Simulation summary

Compound, System, Theory, Remark, Principal ¹³C hyperfine coupling constant of smallest magnitude [MHz], ¹³C hyperfine principal value A2 (intermediate in magnitude) [MHz], Largest-magnitude principal value of the ¹³C hyperfine tensor [MHz], Core spin-polarisation contribution to the ¹³C Fermi contact term [MHz]
4H-silicon carbide, "phosphorus substituting for carbon complexed with interstitial hydrogen (P(C)–H(i)), 4H polytype, charge +1, spin 1/2, on the hexagonal site of C, about Cs symmetry, nucleus: C with 4 Si at 1.85 to 1.89 Å, 3.69 Å from the atom with the most spin", hybrid DFT (HSE06), this charge is never the stable one, 24.9, 25.1, 34.6, -2.90